* Ga3AlN4 (space group Pmm2), Si substituting for N (next to 1 Al and 3 Ga), 1 in 16: r²SCAN+D3(BJ)-ATM net spin magnetic moment per cell 1 μ_B, largest single-site spin moment (m_max) 0.240 μ_B
* rubidium aluminum fluoride (Rb3AlF6) (space group #87), neutral Rb vacancy (V_Rb) (8-fold site), supercell size: 30 atoms: GGA-PBEsol net spin magnetic moment per cell 1 μ_B, largest single-site spin moment (m_max) 0.092 μ_B
* ilmenite NiTiO3 (space group R-3), Hf substituting for Ni, 1 in 8: LDA+U (remark: not the ground state) net spin magnetic moment per cell 12 μ_B, largest single-site spin moment (m_max) 1.689 μ_B
* Ba4PdP2 (space group I-42d), Co substituting for Pd, 1 in 4: r²SCAN+rVV10 (remark: doubtful: the moment doesn't fit the electron count, so bands are partly filled on this k-mesh) net spin magnetic moment per cell 2.04 μ_B, largest single-site spin moment (m_max) 2.046 μ_B